First-principles data

When interstitial H in tetragonal Cu₂BeSiTe₄ (I-42m) is calculated with r²SCAN+rVV10 with HSE06 band edges, the charge-state transition level (+1/−1) referenced to the VBM is 0.16 eV and the charge-state transition level (+1/−1) under the CBM is 0.66 eV.

We ran r²SCAN+rVV10 with HSE06 band edges on N replacing Te in 2H-WTe₂ (P6₃/mmc) and found that its acceptor ionization energy (0/−1) is 0.47 eV and its charge-state transition level (0/−1) under the CBM is 0.77 eV.

We ran r²SCAN+rVV10 with HSE06 band edges on Ag on Ga's site in chalcopyrite AgGaSe2 (I-42d) (remark: further charges may be stable) and found that its charge-state transition level (−1/−2) referenced to the VBM is 1.05 eV and its charge-state transition level (−1/−2) under the CBM is 0.39 eV.

When Pm replacing Ba in tetragonal Ba₄Sn₃O₁₀ (I4/mmm) (Wyckoff position 4e at (0, 0, 0.3)) is calculated with HSE06 (remark: 4f levels left out), the charge-state transition level (+1/0) referenced to the VBM is 3.11 eV and the donor ionization energy (+1/0) is 0.01 eV.